Calculated properties

## low-density non-crystalline InGaZnO4 (mass density 5.53 g/cm³), Zn atom (neighbours O at 1.92, 2.08, 2.11, 2.12 and 2.17 Å; nearest metal Ga at 2.90 Å; 2.27 Å from the defect) at interstitial H (charge +1; as a hydroxyl; nearest metals Zn at 2.3 Å, Zn at 2.4 Å, In at 2.5 Å, Ga at 2.7 Å and Ga at 3.4 Å)
LAK on r2SCAN geometries results
remark: such values missed their lab check; a learned potential made the glass
nuclear quadrupole coupling constant C_Q of ⁶⁷Zn: -14.5 MHz
EFG asymmetry parameter η: 0.84